Computed values

strontium cobalt oxide (Sr6Co5O15) [C2, no. 5]
functional: r2SCAN+U
mass density: 5.39 g/cc